[transition-state theory on r²SCAN+rVV10 (no better than guessing on published processes)] bare Mo(110) against amorphous Si₃N₄ having 4.3 NH₂ and 4.3 NH sites per nm², initial uptake of (diisopropylamino)silane after the inhibitor (dimethylamino)trimethylsilane (100 Pa; a full layer wherever it stays), precursor at 10 Pa (remark: this method missed its lab check on sticking probabilities; first steps on ideal surfaces, not a film's selectivity; one patch of a glass that a learned potential made; the slab has a lower form; this approach missed its lab check on selectivity; uptake on Mo(110) may be too high; uptake on Si3N4 may be too low): log10 uptake rate on Mo(110) minus log10 uptake rate on Si₃N₄ at 150 °C = 12.6, log10 uptake rate on Mo(110) minus log10 uptake rate on Si₃N₄ at 250 °C = 11.4, log10 uptake rate on Mo(110) minus log10 uptake rate on Si₃N₄ at 350 °C = 10.6